First-principles data

formula & system & method & remark & result \\
\hline
perovskite SrZrO3 & (111) film at -2% biaxial strain, space group P21/c & GGA-PBEsol & not checked against measurements & softest optical mode frequency at Γ (20 atoms per cell, LO-TO splitting not included) 98 cm-1; maximum optical phonon frequency at Γ (20-atom cell, LO–TO splitting neglected) 794 cm-1 \\
rutile TiO2 supercell (8 formula units) with 1 La and 1 Ta substituting for Ti atoms & lowest-energy configuration found, zero stress, space group P1 & GGA-PBEsol & not checked against measurements; the rutile cell is partly reconstructed & softest optical mode frequency at Γ (24 atoms per cell, LO-TO splitting not included) 61 cm-1; maximum optical phonon frequency at Γ (24-atom cell, LO–TO splitting neglected) 875 cm-1 \\
a (101) superlattice of rutile TiO2 and HfO2 & 2 and 1 cation planes in turn, stress-free, space group P21/c & GGA-PBEsol & not checked against measurements; the rutile cell can't hold a distortion that may lower it & softest optical mode frequency at Γ (36 atoms per cell, LO-TO splitting not included) 46 cm-1; maximum optical phonon frequency at Γ (36-atom cell, LO–TO splitting neglected) 800 cm-1 \\
perovskite (CaTiO3)_8 cell with Sc occupying 1 and Nb occupying 1 of the Ti positions & lowest-energy configuration found, zero stress, space group P1 & GGA-PBEsol & not checked against measurements & softest optical mode frequency at Γ (40 atoms per cell, LO-TO splitting not included) 56 cm-1; maximum optical phonon frequency at Γ (40-atom cell, LO–TO splitting neglected) 812 cm-1 \\